DFT results

At the RPBE ΔSCF on r2SCAN+rVV10 geometries level, a surface Cu atom (bonded to 9 Cu, and to Ga of the adsorbate; level with the adsorbate-free surface's top heavy atom; one of 3 alike) beside reacted GaCl3 (split into ClGa (on Cu) and 2 × Cl (on Cu)) on clean Cu(111) (at a coverage of 1.14/nm²) (remark: its lab check passed, but had no case like this; other products may be lower) shows a core-level Cu 2p3/2 binding energy (from the Fermi level, calibrated to one measured line) of 932.97 eV and a core-level Cu 2p3/2 binding-energy shift (relative to the substrate's own line) of 0.16 eV.